First-principles data

Ti5Ru6Al in Immm by r²SCAN => reflectance at 450 nm 60 %, reflectance at 550 nm 59 %, reflectance at 633 nm 57 %, reflectance at 650 nm 58 %
Sr2AgAu6Zn in C2/m by r²SCAN => reflectance at 450 nm 56 %, reflectance at 550 nm 63 %, reflectance at 633 nm 61 %, reflectance at 650 nm 60 %
Ag5Bi in Cmmm by r²SCAN => reflectance at 450 nm 62 %, reflectance at 550 nm 67 %, reflectance at 633 nm 71 %, reflectance at 650 nm 71 %
HfNbMn2 in I4/mmm by r²SCAN => reflectance at 450 nm 63 %, reflectance at 550 nm 65 %, reflectance at 633 nm 61 %, reflectance at 650 nm 61 %
SrYAuSi3 in Fmmm by r²SCAN => reflectance at 450 nm 43 %, reflectance at 550 nm 48 %, reflectance at 633 nm 45 %, reflectance at 650 nm 45 %
TaAlGe in F222 by r²SCAN => reflectance at 450 nm 44 %, reflectance at 550 nm 49 %, reflectance at 633 nm 51 %, reflectance at 650 nm 51 %
skutterudite LaRu4Sb12 by r²SCAN => reflectance at 450 nm 55 %, reflectance at 550 nm 52 %, reflectance at 633 nm 52 %, reflectance at 650 nm 52 %
BiTiS2 in R-3m by r²SCAN => reflectance at 450 nm 42 %, reflectance at 550 nm 42 %, reflectance at 633 nm 43 %, reflectance at 650 nm 44 %
NbRuPtCu in Pmmm by r²SCAN => reflectance at 450 nm 64 %, reflectance at 550 nm 64 %, reflectance at 633 nm 64 %, reflectance at 650 nm 64 %
Sc2Cu2Ga in P4/mbm by r²SCAN => reflectance at 450 nm 51 %, reflectance at 550 nm 49 %, reflectance at 633 nm 55 %, reflectance at 650 nm 56 %
LaCuAu in P-6m2 by r²SCAN => reflectance at 450 nm 44 %, reflectance at 550 nm 49 %, reflectance at 633 nm 73 %, reflectance at 650 nm 75 %
MgTiNiIr in F-43m by r²SCAN => reflectance at 450 nm 48 %, reflectance at 550 nm 46 %, reflectance at 633 nm 50 %, reflectance at 650 nm 50 %
YNi7O12 in Im-3 by r²SCAN+U => reflectance at 450 nm 30 %, reflectance at 550 nm 25 %, reflectance at 633 nm 30 %, reflectance at 650 nm 32 %
HfV6Ge6 in P6/mmm by r²SCAN => reflectance at 450 nm 45 %, reflectance at 550 nm 47 %, reflectance at 633 nm 50 %, reflectance at 650 nm 51 %
Sc6Sb3As2Se in C2/m by r²SCAN => reflectance at 450 nm 42 %, reflectance at 550 nm 39 %, reflectance at 633 nm 39 %, reflectance at 650 nm 40 %
pentlandite Co8FeS8 by r²SCAN => reflectance at 450 nm 65 %, reflectance at 550 nm 64 %, reflectance at 633 nm 58 %, reflectance at 650 nm 56 %
Nb14WAu in Cmmm by r²SCAN => reflectance at 450 nm 55 %, reflectance at 550 nm 61 %, reflectance at 633 nm 65 %, reflectance at 650 nm 65 %
HfRhCu4 in F-43m by r²SCAN => reflectance at 450 nm 60 %, reflectance at 550 nm 54 %, reflectance at 633 nm 52 %, reflectance at 650 nm 51 %
RhCuZn3 in Cmcm by r²SCAN => reflectance at 450 nm 45 %, reflectance at 550 nm 52 %, reflectance at 633 nm 62 %, reflectance at 650 nm 63 %
Sr3Pd2Au2Sn4 in Immm by r²SCAN => reflectance at 450 nm 42 %, reflectance at 550 nm 48 %, reflectance at 633 nm 51 %, reflectance at 650 nm 52 %
LaAu12Al6 in R-3m by r²SCAN => reflectance at 450 nm 67 %, reflectance at 550 nm 73 %, reflectance at 633 nm 74 %, reflectance at 650 nm 75 %
Y2IrSi in Amm2 by r²SCAN => reflectance at 450 nm 55 %, reflectance at 550 nm 54 %, reflectance at 633 nm 55 %, reflectance at 650 nm 57 %
Y3NiB7 in Cmcm by r²SCAN => reflectance at 450 nm 39 %, reflectance at 550 nm 43 %, reflectance at 633 nm 41 %, reflectance at 650 nm 40 %
BaAg2SiTe4 in I222 by r²SCAN+rVV10 => reflectance at 450 nm 37 %, reflectance at 550 nm 33 %, reflectance at 633 nm 31 %, reflectance at 650 nm 31 %